hybrid DFT (HSE06) predicts that the (110) surface of CaBi2O4 in C2/m (13.3 Å film) has a VBM depth below vacuum of 6.27 eV.